Computed values

PBEsol run on Al8N5P3 in P3m1 (remark: doubtful: it includes the strain energy of another functional's geometry) finished: E_form = -0.87 eV per atom
GFN1-xTB (tight binding) run on ZrGeSi4N8 in R3m, (11-20) in-plane biaxial strain of -1% finished: average volume per atom = 9.5 Å3/atom
PBE run on rhombohedral cadmium titanium oxide finished: electron effective mass m* = 2.20 m0
LDA run on SrSnBr4 in P4/nmm, at a pressure of 4 GPa finished: electron effective mass m* = 0.44 m0
PBE run on TaSnSe4, freestanding sheet, biaxial strain ε_∥ = +1% finished: near-Fermi-level density of states (DOS, window half-width ≈ 0.2 eV) = 0.452 states/eV per atom, strain energy = 1.705 meV per atom, average in-plane stress σ_2D (+ tensile, − compressive) = 0.619 N/m
MACE-MPA-0 (machine-learned potential) run on Mg2HgO3 in P-3m1 finished: E_form = -1.90 eV per atom
PBE0@PBE run on LaYAl2O6 in R32, (0001) in-plane biaxial strain of -1.2% finished: theoretical E_gap = 7.29 eV
r2SCAN run on LaNiSnH2 in P63/mmc, -1.5% uniaxial strain along [0001] finished: average volume per atom = 14.7 Å3/atom